Computed values

r2SCAN predicts that TiTaMo6 (P4/mmm) has an electrons per atom (filled shells, Ti 3d) of 2.8, a band centre from the Fermi level (filled shells, Ti 3d) of -1.59 eV, an electrons per atom (filled shells, Ta 5d) of 3.9, a band centre from the Fermi level (filled shells, Ta 5d) of -2.35 eV, an electrons per atom (filled shells, Mo 4d) of 5.2 and a band centre from the Fermi level (filled shells, Mo 4d) of -2.35 eV.

r2SCAN predicts that monoclinic Ni2MnSe4 (C2/m, monoclinic) has an electrons per atom (filled shells, Ni 3d) of 8.6, a band centre from the Fermi level (filled shells, Ni 3d) of -2.50 eV, an electrons per atom (filled shells, Mn 3d) of 5.4, a band centre from the Fermi level (filled shells, Mn 3d) of -3.22 eV, an electrons per atom (filled shells, Se 4p) of 4.6 and a band centre from the Fermi level (filled shells, Se 4p) of -3.64 eV.

r2SCAN+rVV10 gives monoclinic KReOBr4 (C2/m, monoclinic) an electrons per atom (filled shells, K 3p) of 6.0, a band centre from the Fermi level (filled shells, K 3p) of -13.36 eV, an electrons per atom (filled shells, Re 5d) of 4.8, a band centre from the Fermi level (filled shells, Re 5d) of -4.34 eV, an electrons per atom (filled shells, O 2p) of 4.7 and a band centre from the Fermi level (filled shells, O 2p) of -5.64 eV.

r2SCAN gives Mn2Ni2GeSi (Pmc21) an electrons per atom (filled shells, Mn 3d) of 5.7, a band centre from the Fermi level (filled shells, Mn 3d) of -2.85 eV, an electrons per atom (filled shells, Ni 3d) of 8.9, a band centre from the Fermi level (filled shells, Ni 3d) of -2.52 eV, an electrons per atom (filled shells, Ge 4s) of 1.5 and a band centre from the Fermi level (filled shells, Ge 4s) of -9.91 eV.

r2SCAN predicts that rhombohedral Y2Fe3Co (R-3m, rhombohedral) has an electrons per atom (filled shells, Y 4d) of 2.4, a band centre from the Fermi level (filled shells, Y 4d) of -2.00 eV, an electrons per atom (filled shells, Fe 3d) of 6.7, a band centre from the Fermi level (filled shells, Fe 3d) of -2.43 eV, an electrons per atom (filled shells, Co 3d) of 7.8 and a band centre from the Fermi level (filled shells, Co 3d) of -2.14 eV.

r2SCAN predicts that orthorhombic Y3AgZn (Cmcm, orthorhombic) has an electrons per atom (filled shells, Y 4d) of 2.2, a band centre from the Fermi level (filled shells, Y 4d) of -1.46 eV, an electrons per atom (filled shells, Ag 4d) of 9.7, a band centre from the Fermi level (filled shells, Ag 4d) of -5.25 eV, an electrons per atom (filled shells, Zn 3d) of 9.9 and a band centre from the Fermi level (filled shells, Zn 3d) of -7.19 eV.

r2SCAN gives Cu2ZnAsS4 (I-42m) an electrons per atom (filled shells, Cu 3d) of 9.7, a band centre from the Fermi level (filled shells, Cu 3d) of -2.40 eV, an electrons per atom (filled shells, Zn 3d) of 10, a band centre from the Fermi level (filled shells, Zn 3d) of -7.54 eV, an electrons per atom (filled shells, As 4s) of 1.8 and a band centre from the Fermi level (filled shells, As 4s) of -11.59 eV.

r2SCAN predicts that CaNb2O(P4O13)(P2O7) (C2/m) has an electrons per atom (filled shells, Nb 4d) of 2.5, a band centre from the valence band top (filled shells, Nb 4d) of -4.28 eV, an electrons per atom (filled shells, P 3p) of 1.1, a band centre from the valence band top (filled shells, P 3p) of -5.52 eV, an electrons per atom (filled shells, O 2p) of 5.0 and a band centre from the valence band top (filled shells, O 2p) of -2.89 eV.